First-principles data

amorphous HfO2 with 6.7 OH per nm², tetrakis(dimethylamido)hafnium adsorbed on a full inhibitor layer of (dimethylamino)dimethyl(3,3,3-trifluoropropyl)silane (bound by SiMe2(C2H4CF3)(NMe2) + H* → SiC5H10F3* + C2H7N; 1.7 per nm²), less one molecule per cell,, 1.19 nm² cell by transition-state theory on rev-vdW-DF2//r2SCAN+rVV10 (remark: not checked against measurements; one patch of a glass that a learned potential made; with estimated vibrations) => Arrhenius parameter E_a of molecular desorption at 250 °C 0.97 eV, log10 of the rate constant for non-dissociative desorption in s⁻¹ at 150 °C 7.6, log10 of the rate constant for non-dissociative desorption in s⁻¹ at 250 °C 9.8, log10 of the rate constant for non-dissociative desorption in s⁻¹ at 350 °C 11.3